Computed values

crystal; symmetry; theory; result
C14H20Br2O2; #14; r2SCAN+rVV10; "abs(C_Q) for Br 571 MHz; highest zero-field quadrupole resonance frequency of the Br nuclei 286 MHz"
Ti2Ga2Al; P4/m; DFT-r2SCAN; "abs(C_Q) for Ga 29.8 MHz; highest zero-field quadrupole resonance frequency of the Ga nuclei 16.3 MHz"
ScIn; P4/mmm; DFT-r2SCAN; "abs(C_Q) for In 253 MHz; highest zero-field quadrupole resonance frequency of the In nuclei 42.1 MHz"
Ba1 Ni2 Sn1; #166; DFT-r2SCAN; "abs(C_Q) for Ni 14.5 MHz; highest zero-field quadrupole resonance frequency of the Ni nuclei 7.24 MHz; zz component of the Sn electric-field-gradient tensor in its principal axis system 19.0 ×10²¹ V/m²; EFG asymmetry parameter η at the Sn site 0.00"